## bond-switching model of amorphous SiO2 at normal density, one CH4 molecule, static geometry at the minimum-energy site of one simulation cell, centre 3.2 Å from the closest atom of the guest-free glass, closest contact H···O = 2.65 Å
r2SCAN+rVV10 results
remark: the glass is a bond-switching model
Bader charge of the molecule: 0.02 e
longest bond length in the molecule: 1.094 Å
largest displacement of an atom of the glass: 0.02 Å
strain energy of the glass: 0.00 eV